Simulation summary

rev-vdW-DF2 run on CH3CH2OH* → CH3CH2O* + H* on Ru(0001) at a p-cymene precoverage of 0.6 nm⁻², 1.59 nm² cell, cymene: p-cymene (remark: this method missed its lab check on clean surfaces' barriers; the clean surface's cell may differ in width) finished: ΔΔE_TS (covered − clean, each vs. gas phase) = -0.12 eV
optB88-vdW//rev-vdW-DF2 run on reaction Mo((CH3)3CN)2(N(CH3)2)2* → Mo((CH3)3CN)(N(CH3)2)2* + (CH3)3CN* on Mo(321) precovered with 1.8 (CH3)3CN per nm², A = 1.67 nm² (remark: the same calculation in rev-vdW-DF2 missed its lab check on clean surfaces' barriers; the clean surface's value is doubtful) finished: ΔΔE_TS (covered − clean, each vs. gas phase) = 1.08 eV
RPBE//rev-vdW-DF2 run on reaction Ir(C2H4)2(acac)* → Ir(C2H4)2* + acac* on Ir(111) precovered with 11.2 Al per nm², 1.61 nm² cell, acac: acetylacetonate (remark: the surface itself rearranges; the search may have missed a lower arrangement of the layer; DFT didn't follow the whole path; the clean surface's value is doubtful; it binds differently on the clean surface) finished: ΔΔE_TS (covered − clean, each vs. gas phase) = -1.71 eV
rev-vdW-DF2 run on bond-breaking step N2O* → N2* + O* on oxygen-precovered rhodium (111), 9.9 O nm⁻², A = 1.01 nm² (remark: this method missed its lab check on clean surfaces' barriers; the barrier may be far too high, as the path may not begin at the reactant's lowest pose; the layer rearranges into a higher form than its reference, and a lower one may exist; the search may have missed a lower arrangement of the layer; it binds differently on the clean surface) finished: ΔΔE_TS (covered − clean, each vs. gas phase) = 1.24 eV